Simulation summary

- tetragonal scandium disilicide (space group I4/mmm): LDA (VWN) (remark: doubtful: it includes the strain energy of another functional's geometry) energy per atom referenced to the Cmcm structure 242.0 meV per atom
- orthorhombic Cs₃H₂F (space group Immm): r2SCAN+D3(BJ) energy per atom referenced to the Cmcm structure -1.31 meV per atom